With r²SCAN+rVV10, we obtain for YIr<sub>2</sub> (111) on scandium diboride (0001) a work of separation of 5.93 J/m², a shortest distance across of 2.35 Å and a contact potential of -1.87 eV.
Calculations on Ca1 Mg5 Sb4 in #164 with r²SCAN yield a magnetic moment of 0.0 μB per atom.
Calculations on rubidium hexachloroplatinate (110) grown on barium zirconate (110) with r²SCAN+rVV10 with HSE06 band edges yield a valence offset (film less substrate) of -0.841 eV and a conduction offset (film less substrate) of -2.51 eV.
With r²SCAN+rVV10, we obtain for antimony (0001) on bismuth telluride (0001) (remark: this method failed a lab check: work of separation) a work of separation of 0.412 J/m².
With r²SCAN+rVV10, we obtain for Nb<sub>2</sub>B<sub>3</sub> (010) on lead selenide (110) (remark: this method failed a lab check: work of separation) a work of separation of 2.14 J/m².
Calculations on Y<sub>3</sub>TaO<sub>7</sub> (010) grown on hafnium oxide (010) [Pbca] with r²SCAN+rVV10 with HSE06 band edges yield a valence offset (film less substrate) of 2.03 eV and a conduction offset (film less substrate) of 1.09 eV.
With r²SCAN+rVV10 with HSE06 band edges, we obtain for SrCaSn (001) grown on hexagonal cadmium selenide (0001)A a valence offset (film less substrate) of 1.86 eV and a conduction offset (film less substrate) of 1.02 eV.
Calculations on Imma SiB3(100) on Fm-3m SrSe(100) with r²SCAN+rVV10 with HSE06 band edges yield a valence offset (film less substrate) of 1.10 eV and a conduction offset (film less substrate) of 0.348 eV.